| Formula | Method | Remark | Result |
|---|---|---|---|
| tetragonal TiAlN2(110) [rock salt (100)] grown on α-B6O(10-11) | r²SCAN+rVV10 | this method failed a lab check: work of separation | work of separation 2.66 J/m² |
| anti-Ruddlesden–Popper Ca4Bi2O(001) covered by cubic thorium mononitride (100) | r²SCAN+rVV10 with HSE06 band edges | this method failed a lab check: a barrier's change between two metals on one substrate | ΦBn 0.0239 eV; ΦBp 0.899 eV |
| cubic tantalum carbide (100) grown on cubic ScPt(110) | r²SCAN+rVV10 | - | work of separation 2.78 J/m²; closest atomic contact across the interface 2.30 Å; contact potential difference (CPD) 0.0871 eV |
| Fm-3m La(100) on Fm-3m Rh(100) | r²SCAN+rVV10 | - | work of separation 4.17 J/m²; closest atomic contact across the interface 2.60 Å; contact potential difference (CPD) -2.41 eV |
| half-Heusler YNiSb(100) covered by orthorhombic Nb5B6(010) | r²SCAN+rVV10 with HSE06 band edges | this method failed a lab check: a barrier's change between two metals on one substrate | ΦBn 0.138 eV; ΦBp 0.263 eV |
| orthorhombic disilicon dinitride oxide (110) grown on rhombohedral aluminum fluoride (01-12) | r²SCAN+rVV10 | - | work of separation 0.961 J/m²; closest atomic contact across the interface 1.77 Å; interface dipole potential 2.06 eV |
| orthorhombic SRO(010) grown on cubic strontium titanate (100) | r²SCAN+rVV10 | - | closest atomic contact across the interface 1.98 Å; interface dipole potential 2.50 eV |
| rutile ruthenium dioxide (100) grown on hexagonal calcium monophosphide (10-10) | r²SCAN+rVV10 | this method failed a lab check: work of separation | work of separation 3.25 J/m² |
| R-3m Bi2GeTe4(0001) on Fd-3m C(111) | r²SCAN+rVV10 with HSE06 band edges | - | valence band offset of the film with respect to the substrate 1.10 eV; conduction band offset of the film with respect to the substrate -3.86 eV |
| α2-Ti3Al(0001) grown on tetragonal BaZrN2(001) | r²SCAN+rVV10 | - | closest atomic contact across the interface 1.94 Å; interface dipole potential 3.51 eV |
| orthorhombic Gd3NbO7(010) grown on triclinic HZO(001) [baddeleyite (001)] | r²SCAN+rVV10 | - | work of separation 1.88 J/m²; closest atomic contact across the interface 2.07 Å; interface dipole potential -0.0136 eV |
| double perovskite barium indium niobate | r²SCAN | - | net spin moment 0.00 μB per atom |